Simulation summary

compound  space group  system  theory  remark  surface energy [J/m²]
Ba5SiB2N6  Imm2  (112) surface  r²SCAN+rVV10  perhaps lowered by a distortion  0.83
SrCeGd11Cu3O24(1 0 0)  P1, #1  -  r2SCAN meta-GGA  may be polar  1.08